Calculations on the etch step (*Si)2(*SiH)SiH + NF2(g) → (*Si)2(*SiH)Si• + NHF2(g) (NF2• taking H) on Si(100)-(2×1), with one H on each dimer atom (1.18 nm² cell) with rev-vdW-DF2//r2SCAN+rVV10 (remark: not checked against measurements) yield an initial-state adsorption energy E<sub>ad</sub> (negative for binding) of -0.12 eV, a reaction energy from separated reactants to separated products of 0.15 eV, a final-state energy relative to the separated reactants (products still adsorbed) of -0.09 eV and a desorption energy E<sub>des</sub> of the volatile product of 0.24 eV.
Calculations on the reaction Ge2H6(g) + H* → GeH3* + GeH4(g) (exchange with a surface group; the molecule's Ge atom gives one of its own H atoms to the leaving group, and takes the surface's) at a surface Si atom on H-passivated Si<sub>0.5</sub>Ge<sub>0.5</sub>(001)-(2×1) strained to the Si lattice constant (−2.0%) (2.36 nm² surface cell) with ωB97M-V//r2SCAN+rVV10 (remark: not checked against measurements; one random arrangement of the alloy) yield a pre-reaction adsorption energy, negative when bound of -0.50 eV, a reaction energy from separated reactants to separated products of -0.16 eV, a reaction energy excluding product desorption (separated reactants to adsorbed products) of -0.37 eV and a desorption energy E<sub>des</sub> (gaseous product) of 0.21 eV.
With HSE06-D3(BJ)//r2SCAN+rVV10, we obtain for the reaction O-SiH3* + N2O → O-SiH2(OH)* + N2 (oxidant's insertion; following O-H* + SiH3(NiPr2) → O-SiH3* + HNiPr2; the grafted Si is bonded to one O of the surface) on α-cristobalite SiO<sub>2</sub>(101) with 4.9 single Si-OH groups per nm² (1.63 nm² surface cell) (remark: not checked against measurements) a pre-reaction adsorption energy, negative when bound of -0.28 eV, a reaction energy from separated reactants to separated products of -4.15 eV, a best-site reaction energy including product desorption, from separated reactants to separated products (best of the sites found) of -4.40 eV, a reaction energy excluding product desorption (separated reactants to adsorbed products) of -4.32 eV and a desorption energy E<sub>des</sub> (gaseous product) of 0.17 eV.
With RPBE//r2SCAN+rVV10, we obtain for the reaction InCH3(g) + H* → InH(CH3)* (insertion in a surface bond) at a surface P atom on In<sub>0.5</sub>Ga<sub>0.5</sub>P(001)-(2×2), H-covered (a single H on every dimer, surface cell of 1.28 nm²) (remark: not checked against measurements; one random arrangement of the alloy) a pre-reaction adsorption energy, negative when bound of -0.16 eV and a reaction energy relative to the separated reactants of -0.49 eV.